First-principles data

(100) surface of Si0.5Ge0.5 whose dimers each carry OH on silicon and H on germanium, on alternate sides of the row, etch step (*GeH)(*Si)2Si(OH) + HBr(g) → (*GeH)(*Si)2SiBr + H2O(g) (HBr replacing OH), initial coordination shell of Si: O at 1.66 Å, two Si at 2.35 and 2.36 Å, Ge at 2.47 Å, rupture of the 1.66 Å bond, supercell area 1.22 nm²; r2SCAN+rVV10 (remark: not checked against measurements; one random arrangement of the alloy); adsorption energy ΔE_ads of the unreacted species (more negative = more strongly bound): -0.46 eV; overall reaction energy (isolated reactants to isolated products): -0.31 eV; reaction energy from separated reactants to adsorbed products: -0.71 eV; E_des of the gaseous product: 0.41 eV
clean GaP(110) surface, reaction SbH3(g) → SbH2* + H* (dissociative adsorption; SbH2 goes to the Ga atom and H to the P atom) at two bonded surface atoms (bare Ga and bare P), lateral cell size 1.25 nm²; rev-vdW-DF2//r2SCAN+rVV10 (remark: not checked against measurements); binding energy of the reactant to the surface (negative if bound): -0.65 eV; ΔE from reactants at infinite separation to product: -1.05 eV
bare α-Al2O3(0001), reaction SiH(NMe2)3 → SiH(NMe2)2* + NMe2* (dissociative adsorption), lateral cell size 1.37 nm²; r2SCAN+rVV10 (remark: not checked against measurements); binding energy of the reactant to the surface (negative if bound): -2.53 eV; reaction energy referenced to the separated reactants, for the most favorable site found: -3.02 eV
amorphous SiO2 with 2.1 OSiMe3 and 2.1 OH per nm², etch step (*O)3Si(OH) + HCl(g) → (*O)3SiCl + H2O(g) (HCl replacing OH), at the Si that starts bonded to O at 1.60, O at 1.61, O at 1.62 and O at 1.65 Å, whose 1.62 Å bond breaks, 1.45 nm² cell; RPBE//r2SCAN+rVV10 (remark: not checked against measurements; one patch of a glass that a learned potential made; one site of one small amorphous model); adsorption energy ΔE_ads of the unreacted species (more negative = more strongly bound): 0.19 eV; overall reaction energy (isolated reactants to isolated products): 0.52 eV; reaction energy from separated reactants to adsorbed products: 1.46 eV; E_des of the gaseous product: -0.94 eV
bare NiAl(110), etch step CH3Cl(g) → CH3 (on 1 Al) + Cl (on 1 Al and 2 Ni) (CH3Cl breaking its C-Cl bond), 0.92 nm² cell; r2SCAN+rVV10 (remark: not checked against measurements); adsorption energy E_ads prior to reaction, with negative values for exothermic adsorption: -0.35 eV; reaction energy ΔEr from the isolated reactants to the product: -1.23 eV; reaction energy of the same dissociation from separated reactants to the lowest-energy product found (bonding may differ from the equation): -1.44 eV
β-Si3N4(0001) surface with 6.0 NH2/nm² and 6.0 NH/nm², reaction N-H* + Sb(NMe2)3 → N-Sb(NMe2)2* + HNMe2 (first ligand exchange), lateral cell area of 1.50 nm²; r2SCAN+rVV10 (remark: not checked against measurements); E_ads of the unreacted molecule (negative = bound): -0.66 eV; reaction energy ΔE, separated reactants → separated products: -0.51 eV; overall reaction energy at the best site found, separated reactants to separated products: -0.57 eV; reaction energy from separated reactants to adsorbed products, before desorption: -0.15 eV
clean Si(001)-(2×1) with rebonded SB steps, reaction SnH4(g) → SnH3* + H* (dissociative adsorption) at the two atoms of the upper terrace's last dimer (bare Si and bare Si), lateral cell area of 4.73 nm²; r2SCAN+rVV10 (remark: not checked against measurements; a structure isn't fully relaxed; the steps were kept buckled, though a level form with spins is lower in some methods; the surface has already gained unpaired spins); E_ads of the unreacted molecule (negative = bound): -0.49 eV
anatase TiO2(001) without adsorbates, etch step CHF3(g) → CF2 (near the surface, with no covalent bond to it) + F (on 1 Ti) + H (on 1 O), with the surface's Ti-O parted (CHF3 breaking its C-F bond), A = 1.28 nm² per surface cell; ωB97M-V//r2SCAN+rVV10 (remark: not checked against measurements; the surface is metastable, as it has a lower form); adsorption energy E_ads prior to reaction, with negative values for exothermic adsorption: -0.62 eV; reaction energy ΔEr from the isolated reactants to the product: -0.22 eV
fluorinated β-Ga2O3(010), θ(F) = 11.6 nm⁻², ligand transfer F* + Si(CH3)3(NMe2) → NMe2* + SiF(CH3)3, which hands NMe2 to a top Ga atom (originally bonded to 3 F and 2 O), A = 1.37 nm² per surface cell; rev-vdW-DF2//r2SCAN+rVV10 (remark: not checked against measurements; the surface is metastable, as it has a lower form); adsorption energy E_ads prior to reaction, with negative values for exothermic adsorption: -1.55 eV; overall reaction energy, separated reactants to separated products: -1.56 eV; reaction energy from the separated reactants to the adsorbed products, before desorption: -0.95 eV
amorphous HfO2 surface with 6.7 OH groups per square nanometer, reaction O-H* + HfCp(NMe2)3 → O-Hf(C5H5)(NMe2)2* + HNMe2 (first ligand exchange), lateral cell size 1.19 nm²; rev-vdW-DF2//r2SCAN+rVV10 (remark: not checked against measurements; includes a rearrangement of the surface; one patch of a glass that a learned potential made); binding energy of the reactant to the surface (negative if bound): -1.38 eV
hydrogen-terminated germanium (111) with one Ge-H bond per top-layer atom, etch step (*Ge)Ge(OH)3 + HF(g) → *GeH + GeF(OH)3(g) (HF breaking the last Ge-Ge back bond), 1.25 nm² slab model; r2SCAN+rVV10 (remark: not checked against measurements); adsorption energy ΔE_ads of the unreacted species (more negative = more strongly bound): -0.64 eV; overall reaction energy (isolated reactants to isolated products): 0.12 eV; reaction energy from separated reactants to adsorbed products: -0.17 eV; E_des of the gaseous product: 0.29 eV
clean GaN(10-10) surface, reaction PH3(g) → PH2* + H* (dissociative adsorption; PH2 goes to the Ga atom and H to the N atom) at two bonded surface atoms (bare Ga and bare N), lateral cell area of 1.32 nm²; r2SCAN+rVV10 (remark: not checked against measurements); E_ads of the unreacted molecule (negative = bound): -1.04 eV; overall reaction energy, from the separated reactants to the product: -2.38 eV